- MoN2W in P-6m2, P-6m2 site ordering, fraction of unlike pairs = 12%: DFT-PBE N(E) within ~0.4 eV of EF 0.464 states/eV per atom
- SiTiV in R3m, pressure: 6 GPa: DFT (LDA) N(E) within ~0.4 eV of EF 0.919 states/eV per atom
- AsGa2I in P3m1, same cell size and shape as Ga2PI: rVV10 (remark: doubtful) N(E) within ~0.4 eV of EF 0.216 states/eV per atom
- Co2RuSi8Ti in Pmmm: DFT-PBEsol N(E) within ~0.4 eV of EF 0.328 states/eV per atom
- C3InV4 in P6_3/mmc: TPSS N(E) within ~0.4 eV of EF 0.462 states/eV per atom
- ClNi3PSb2 in C2: DFT-PBEsol N(E) within ~0.4 eV of EF 0.525 states/eV per atom
- HfSe4W in Pmn2_1: DFT (LDA) N(E) within ~0.4 eV of EF 0.506 states/eV per atom
- Hf3Nb3CrN7 in Cm: DFT-PBE N(E) within ~0.4 eV of EF 0.321 states/eV per atom
- RuS8Ta4 in P-3m1, -1.5% (0001) biaxial strain: PBE+D3(BJ) N(E) within ~0.4 eV of EF 0.516 states/eV per atom, energy difference ΔE with respect to the unstrained lattice 7.603 meV atom⁻¹, mean in-plane stress σ∥ (positive = tensile) -4.459 GPa
- L10 GaMn in P4/mmm, spin-restricted: DFT-PBE N(E) within ~0.4 eV of EF 1.712 states/eV per atom
- Co3Li4MnO8 in R-3m: DFT-r2SCAN (remark: doubtful) N(E) within ~0.4 eV of EF 0.314 states/eV per atom
- Au3BiCu3Sn5 in P3m1: WC N(E) within ~0.4 eV of EF 0.365 states/eV per atom